Calculated properties

r2SCAN run on Cs2TeBr3Cl3 in No. 8 finished: ⟨d⟩ from the Cs site to its 12 NNs = 3.836 Å